DFT results

Within PBE+D3, a (010)-oriented surface of cadmium arsenide CdAs [Pbca, no. 61] (3.9 Å thick film) (remark: doubtful: it includes the strain energy of another functional's geometry) is found to have a surface energy per unit area of 0.61 J/m^2.
a (100)-oriented Cd$_2$SeS surface [Pmn2$_1$, no. 31] (4.3 Å thick film) was studied in AM05, where its surface energy per unit area equals 0.31 J/m^2.
Within PBE+U, a (110)-oriented surface of cesium nickel oxide Cs$_2$NiO$_2$ [I4/mmm, no. 139] (12.3 Å thick film) (remark: doubtful: it includes the strain energy of another functional's geometry) is found to have a surface energy per unit area of 0.16 J/m^2.
A (100)-oriented surface of barium lead tin oxide BaPbSn$_2$O$_6$ [I$\bar{4}$2m, no. 121] (5.8 Å thick film) was studied in PET-OMat-S (machine-learned potential), where its surface energy per unit area equals 0.65 J/m^2.
Within DFT-PBEsol, a (110)-oriented surface of cobalt nickel silicide CoNi$_2$Si$_6$ [Immm, no. 71] (6.2 Å thick film) is found to have a surface energy per unit area of 1.39 J/m^2.
Within PET-OMAD-S (machine-learned potential), the (110) surface of Ti2PdZn [P4/mmm] (6.8 Å film) is found to have a surface energy per unit area of 1.73 J/m^2.
Within revPBE, a (0001)-oriented hcp Rh surface [P6$_3$/mmc, no. 194] (6.6 Å thick film) is found to have a surface energy per unit area of 2.00 J/m^2.
A (0001)-oriented surface of europium cadmium arsenide EuCd$_2$As$_2$ [P$\bar{3}$m1, no. 164] (7.1 Å thick film) was studied in MACE-MPA-0 (machine-learned potential), where its surface energy per unit area equals 0.47 J/m^2.